We ran r2SCAN meta-GGA on the (001) facet of orthorhombic In5 Sr3 in Cmcm (terminated by half a plane of SrIn over Sr) and found that its tensile surface stress averaged over directions is 0.2 N/m.

We ran r2SCAN meta-GGA on the (112) surface of SrAu2ZnSn in I-4m2 (ending in Au over SrZnSn) and found that its tensile surface stress averaged over directions is 1.1 N/m.

We ran r2SCAN meta-GGA on the (100) surface of La4ZnIn3 in P4/mmm (ending in half a plane of La over ZnIn3) and found that its tensile surface stress averaged over directions is 0.7 N/m.

When the (110) facet of monoclinic Br6 Rb2 W1 in C2/m (terminated by RbBr3 over W) is calculated with r2SCAN+U+rVV10, the tensile surface stress averaged over directions is 0.1 N/m.

When the (100) facet of orthorhombic As4 Sr5 in Cmce (terminated by As over 2 Sr) is calculated with r2SCAN+rVV10, the tensile surface stress averaged over directions is 0.2 N/m.

We ran r2SCAN meta-GGA on the (0001) surface of La3Ir2 in R-3 (ending in half a plane of La over 3 La) and found that its tensile surface stress averaged over directions is 1.1 N/m.

We ran r2SCAN+rVV10 on the (211) surface of PbTe in Pm-3m (ending in PbTe over PbTe) and found that its tensile surface stress averaged over directions is 0.0 N/m.

We ran r2SCAN meta-GGA on the (100) facet of monoclinic Ca1 P4 in P21/c (terminated by half a plane of Ca over P) and found that its tensile surface stress averaged over directions is -0.8 N/m.